Computed values

We ran GGA-PBEsol on a (11-20) film of Zn2Au4YMg (thickness ≈ 9 Å) and found that its density of states within about 0.2 eV of the Fermi level is 0.459 states/eV per atom.
We ran GGA-PBEsol on Sn_Y in M'-type yttrium tantalate (sublattice concentration 1/4) (remark: doubtful) and found that its substitution energy is 6.94 eV.
When Cd_As in KAs4O6Br (P6/mmm, hexagonal) (sublattice concentration 1/12) is calculated with optB86b-vdW (remark: doubtful: it includes the strain energy of another functional's geometry), the substitution energy is 2.47 eV.
We ran DFT-LDA on Al8Si(101) (I4/mmm, tetragonal) (14.4 Å thick film) and found that its work function is 4.30 eV.